GFN1-xTB (tight binding) predicts that Ga6AsP4Sb (space group P1) has a formation energy referenced to the Cm phases of Ga6P5Sb and Ga6As5Sb of -5.432 meV per atom.
DFT (LDA) predicts that Ga6As3P2Sb (space group Cm) (remark: doubtful: it includes the strain energy of another functional's geometry) has a formation energy referenced to the Cm phases of Ga6P5Sb and Ga6As5Sb of 17.46 meV per atom.